Calculated properties

| Crystal | Space group | System | Theory | Remark | Result |
|---|---|---|---|---|---|
| cleavage of one H atom from adsorbed SiHCl$_2$ to form SiCl$_2$* and H* on the Sc/Si termination of ScSi(010) (axes chosen so that c < a < b) | - | - | harmonic transition-state theory on RPBE//rev-vdW-DF2 | the path may rise further; only an estimate, as no saddle converged; a reactant or product has no intact minimum; further bonds break past the saddle | common logarithm of the rate constant of the back reaction in s⁻¹ per site, at 300 °C and unit coverages 7.9 |
| β-Ga2O3 | C2/m | Al on Ga's site next to interstitial O, charge +1, spin 1/2, on the Ga site with 6 O at a mean 2.00 Å, about C1 symmetry, nucleus: O with 3 Ga at 1.84 to 1.94 Å, 2.61 Å from the atom with the most spin | DD-PBE0 on HSE06 geometries | - | ¹⁷O isotropic hyperfine coupling constant -5.95 MHz; oxygen-17 anisotropic hyperfine constant b, defined by A∥ = a + 2b -3.69 MHz; ¹⁷O quadrupole coupling constant 5.70 MHz; site spin magnetisation (Voronoi-cell integration) 0.018 electrons |
| Mo(110) slab with a p(2×1) array of O adatoms in threefold-coordinated hollows (½ monolayer) | - | surface O atom (bonded to 3 Mo, and to Zr of the adsorbate; 0.1 Å above the adsorbate-free surface's top heavy atom; one of 2 alike) beside reacted ZrCp(NMe2)3 (split into C9H17N2Zr (on Mo and O) and C2H6N (on Mo)), coverage 0.89 × 10¹⁴ cm⁻² | r2SCAN ΔSCF on r2SCAN+rVV10 geometries | its lab check passed, but had no case like this; other products may be lower | binding energy of the O 1s photoemission line (zero at the Fermi level, calibrated using one measured line) 530.70 eV |
| bare Si(100), with buckled dimers (p(2×2)) | - | surface Si atom (bonded to 3 Si, and to F of the adsorbate; 0.3 Å below the adsorbate-free surface's top heavy atom; one of 2 alike) beside reacted octafluorocyclobutane (split into C4F6 (with no bond to the surface) and 2 × F (on Si)), coverage 0.85 per nm² | HSE06 ΔSCF on r2SCAN+rVV10 geometries | its lab check passed, but had no case like this; other products may be lower | Si 2p3/2 core-level binding energy (CLBE, from the surface's pre-adsorption vacuum level, aligned to one measured peak) 105.32 eV; Si 2p3/2 binding energy shift relative to the substrate peak 1.02 eV |
| alpha-quartz O$_2$Si | P3$_2$21, no. 154 | Mg on the Si site neighboring N on the O site, charge +2, spin 1/2, about C1 symmetry, nucleus: Mg with 4 O at 1.82 to 2.14 Å, part of the defect, 2.88 Å from the atom with the most spin | r2SCAN on HSE06 geometries | - | site spin magnetisation (Voronoi-cell integration) 0.005 electrons |
| amorphous InGaZnO$_4$ | - | In atom (bonded to 5 O; 3.73 Å from the defect) at an O vacancy holding two H (charge 0; as two H on metals; the missing O was bonded to 1 In, 1 Ga and 1 Zn; nearest metals Ga at 1.9 Å, Zn at 2.3 Å, In at 2.5 Å, Ga at 2.8 Å and Ga at 3.1 Å) | LAK on r2SCAN geometries | such values missed their lab check, which had only other elements; a learned potential made the glass; includes a lasting rearrangement of the glass | QCC C_Q for In-115 234 MHz |
| SnS-type SnTe monolayer | - | subjected to +1% biaxial strain, after structural optimization of a polar input geometry | r2SCAN+rVV10 | not checked against measurements | shortest Sn-Te bond distance (Sn coordination number 5) 2.90 Å; longest Sn–Te contact around Sn in 5-fold coordination 3.45 Å |
| amorphous GaZnO_x (Ga/Zn = 1/1) | - | Zn atom (bonded to 4 O; 2.67 Å from the defect) at interstitial H (charge -1; as a hydroxyl; nearest metals Ga at 2.2 Å, Ga at 2.4 Å, Zn at 2.4 Å, Zn at 2.6 Å and Zn at 2.7 Å) | DFT (r2SCAN) | such values missed their lab check; a learned potential made the glass; metals trap two of the electrons, and in HSE06 such forms are almost never as stable as charge +1; includes a lasting rearrangement of the glass | ⁶⁷Zn quadrupole coupling constant (C_Q) 19.3 MHz; asymmetry parameter η of the electric field gradient tensor 0.21 |
| reaction Zn(CH$_3$)$_2$(g) + Si$_2$H$_6$(g) → Zn(SiH$_3$)(CH$_3$)(g) + SiH$_3$CH$_3$(g) | - | - | PW6B95-D3(BJ)//ωB97X-D3(BJ) | not checked against measurements | enthalpy of activation at 298 K (singlet pathway, from separated reactants) 143.7 kJ/mol |
| bare TiN(100) | - | bis(ethylbenzene)molybdenum adsorbed on a full inhibitor layer of aniline (bound by aniline → C6H6N* + ½ H2; 4.5 per nm²), less one molecule per cell,, 1.78 nm² cell, gas at 10 Pa | transition-state theory on optB88-vdW//r2SCAN+rVV10 | not checked against measurements; a structure isn't fully relaxed; with estimated vibrations | common logarithm of the fraction of sites occupied by the intact molecule at equilibrium at 250 °C, disregarding reactions -4.6 |
| interstitial H near the interface of amorphous Al2O3 on amorphous SiO2 | - | 1.5 Å into the amorphous SiO2 from interface 2, bonded to 1 O at charge +1, bonded to 1 Al at charge -1 | hybrid DFT (HSE06) | one site in one model; the H stays a proton, with its electrons on the stack's own atoms; this method missed its lab check | isotropic Al-27 hyperfine coupling constant of the atom with the largest spin density, charge state 0 499.1 MHz |
| bond cleavage in isolated OsO⁻ to give Os + O⁻ | - | - | ωB97M-V//ωB97X-D3(BJ) | not checked against measurements | energy change on dissociation at 0 K 5.34 eV |
| bond scission of adsorbed CH$_2$CHCCH$_2$O that gives CHCHCCH$_2$O* and H* on ruthenium (10-11) | - | - | rev-vdW-DF2 | - | length of the breaking C-H bond in the transition state 1.61 Å; magnitude of the imaginary vibrational wavenumber at the saddle point, slab kept rigid 832 cm⁻¹; Bader charge on the adsorbate in the transition state (net) -1.07 e; zero-point energy correction to the forward activation energy -0.12 eV |
| the gas-phase reaction RuO4 → RuO3 + O | - | - | r2SCAN-D4//PBE0-D3(BJ) | not checked against measurements | bond-breaking enthalpy at 298 K 452.6 kJ/mol |
| C$_2$H$_6$ adsorbed on the clean MgO(100) surface | - | molecular adsorption, coverage 0.71 nm⁻² | r2SCAN+rVV10 | - | Q$_{Bader}$(adsorbate), net -0.03 e; shift in the local vacuum level above the surface upon adsorption -0.05 eV |
| amorphous In-Ga-Zn oxide (In:Ga:Zn = 10:1:1) | - | In atom (bonded to 5 O at 2.11 to 2.23 Å), defect-free, quenched sample 1 | HSE06 on r2SCAN geometries | such values missed their lab check, which had only other elements; a learned potential made the glass | QCC C_Q for In-115 190 MHz |